Calculated properties

Calculations on 2H-YCuO2 (P63/mmc) (+1% biaxial strain in the (0001) plane, other dimensions held) with GW (G₀W₀@r2SCAN) yield a calculated band gap of 3.7 eV. Experiment gives unstrained YCuO2 (phase not stated) an optical gap of 3.5 eV.

Calculations on monoclinic Li4AgAu3Te4 (C2/m) with DFT (PBEsol) yield a directionally averaged hole effective mass (harmonic mean) of 0.442 m_e, an isotropic shear modulus μ (Hill approximation) of 8.02 GPa, an E_VRH of 21.69 GPa, an isotropic Poisson ratio (VRH) of 0.352 and a longitudinal acoustic velocity (polycrystalline average) of 2.258 km/s.

Calculations on orthorhombic BeZnSe2 (Pmc21) with PBEsol+D3(BJ) (remark: doubtful: it includes the strain energy of another functional's geometry) yield a formation energy per atom of -0.7 eV/atom.

Calculations on α-BeO ((10-10) plane strained biaxially by +2%, remaining dimensions unchanged) with DFT (r2SCAN) (remark: without LO-TO splitting) yield a highest optical phonon frequency at Γ of 871 cm-1. In experiments on unstrained BeO (bromellite, P63mc), the highest zone-centre phonon is 1097 cm⁻¹ (Raman).